First-principles data

According to r²SCAN, CsF12Na3Th2 in P-3 has a formation energy of -3.8 eV per atom.
According to r2SCAN+rVV10, CsLuHf2O6 in P-3m1 has a formation energy of -3.4 eV per atom.
At the r2SCAN+U level, BaKMnO3 in P21/m shows a formation energy of -2.2 eV per atom.
At the r2SCAN+rVV10 level, ordered Cs0.5Rb0.5F in R-3m shows a formation energy of -2.9 eV per atom.